Cs1 I6 In2 Sc1 (R3) / r2SCAN+rVV10 / Cs 5p orbital occupancy per atom: 6.0 / occupied Cs 5p band center relative to the valence band maximum: -8.78 eV / Sc 3d orbital occupancy per atom: 1.6 / In 5s orbital occupancy per atom: 1.9 / occupied In 5s band center relative to the valence band maximum: -3.16 eV / In 5p orbital occupancy per atom: 1.1
Ge6 Tb4 Zn5 (Cmc21) / DFT-r2SCAN / Ge 4p orbital occupancy per atom: 3.4 / occupied Ge 4p band center relative to the Fermi level: -2.95 eV
EuTiSbO6 (P312) / DFT-r2SCAN / Eu 5d orbital occupancy per atom: 1.0 / occupied Eu 5d band center relative to the valence band maximum: -2.73 eV / Eu 4f orbital occupancy per atom: 6.2 / occupied Eu 4f band center relative to the valence band maximum: -0.90 eV / Ti 3d orbital occupancy per atom: 1.9 / occupied Ti 3d band center relative to the valence band maximum: -2.97 eV
C3H4KN3O4 (C2/m) / r2SCAN+rVV10 / K 3p orbital occupancy per atom: 6.0 / occupied K 3p band center relative to the valence band maximum: -10.48 eV / C 2p orbital occupancy per atom: 1.8 / occupied C 2p band center relative to the valence band maximum: -6.25 eV / O 2p orbital occupancy per atom: 4.8 / occupied O 2p band center relative to the valence band maximum: -2.63 eV
C9H8N2S5 (P-1) / r2SCAN+rVV10 / S 3p orbital occupancy per atom: 3.9 / occupied S 3p band center relative to the valence band maximum: -2.99 eV
Al1 Ge1 Zr1 (Cmcm) / DFT-r2SCAN / Ge 4p orbital occupancy per atom: 2.7 / occupied Ge 4p band center relative to the Fermi level: -3.17 eV
Eu1 In4 Pd1 (Cmcm) / DFT-r2SCAN / In 5s orbital occupancy per atom: 1.1 / occupied In 5s band center relative to the Fermi level: -5.53 eV / In 5p orbital occupancy per atom: 1.9 / occupied In 5p band center relative to the Fermi level: -2.96 eV
Au4 Ba1 Mg4 (P42/nmc) / DFT-r2SCAN / Ba 5p orbital occupancy per atom: 6.0 / occupied Ba 5p band center relative to the Fermi level: -14.17 eV / Au 5d orbital occupancy per atom: 9.8 / occupied Au 5d band center relative to the Fermi level: -4.86 eV
In2 La1 Sr1 (P4/mmm) / DFT-r2SCAN / In 5p orbital occupancy per atom: 2.3 / occupied In 5p band center relative to the Fermi level: -1.34 eV
Bi3 C3 Nb2 Zr4 (C2/c) / DFT-r2SCAN / Zr 4d orbital occupancy per atom: 3.0 / occupied Zr 4d band center relative to the Fermi level: -2.83 eV / Nb 4d orbital occupancy per atom: 4.1 / occupied Nb 4d band center relative to the Fermi level: -2.82 eV / C 2p orbital occupancy per atom: 3.3 / occupied C 2p band center relative to the Fermi level: -3.71 eV
In3 Sn1 (I4/mmm) / DFT-r2SCAN / In 5s orbital occupancy per atom: 1.4 / occupied In 5s band center relative to the Fermi level: -4.42 eV / In 5p orbital occupancy per atom: 1.7 / occupied In 5p band center relative to the Fermi level: -3.83 eV / Sn 5s orbital occupancy per atom: 1.6 / occupied Sn 5s band center relative to the Fermi level: -6.45 eV
P15 Rb1 (P-1) / r2SCAN+rVV10 / Rb 4p orbital occupancy per atom: 6.0 / occupied Rb 4p band center relative to the valence band maximum: -10.94 eV / P 3p orbital occupancy per atom: 3.4 / occupied P 3p band center relative to the valence band maximum: -3.84 eV